Simulation summary

| crystal | symmetry | method | electrons per atom (filled shells, Ni 3d) | band centre from the Fermi level (filled shells, Ni 3d) [eV] | electrons per atom (filled shells, P 3p) | band centre from the Fermi level (filled shells, P 3p) [eV] |
|---|---|---|---|---|---|---|
| Sr3Ni2P3 | Cmcm | r2SCAN | 9.0 | -1.50 | 4.3 | -3.08 |